Calculations on tetragonal SiTa (I4_1md, #109) (on the lattice of TaAs) with r2SCAN yield a density of electronic states g(E) within roughly 0.2 eV on either side of the Fermi level of 0.821 states/eV per atom and an avg. Fermi velocity v_F of 2.384 10⁵ m/s.

Calculations on cubic AlF6Sr (Fm-3m, #225) (+3.6% biaxial strain in the (001) plane) with LDA yield a density of electronic states g(E) within roughly 0.2 eV on either side of the Fermi level of 1.731 states/eV per atom.